Calculated properties

[r2SCAN+rVV10] calcium monocarboaluminate (Ca₄Al₂(CO₃)(OH)₁₂·5H₂O): G-modulus = 22.0 GPa, Young's modulus = 57.1 GPa, Poisson's ratio = 0.30, D_calc = 2.28 g/cm3, bulk modulus (K) = 45.1 GPa, universal elastic anisotropy (AU) = 1.1 [measured: density 2.17 g/cm³ (monocarboaluminate)]
[r2SCAN+rVV10] Ca2Mn2Si2C (space group I4/mmm): G-modulus = 55.2 GPa, Young's modulus = 132 GPa, Poisson's ratio = 0.19, D_calc = 3.53 g/cm3, bulk modulus (K) = 70.3 GPa, universal elastic anisotropy (AU) = 0.36